HSE06 gives V₂WNb₂ in R3̄m, no. 166 (remark: doubtful: it includes the strain energy of another functional's geometry) a ΔEf of 0.0 eV/atom.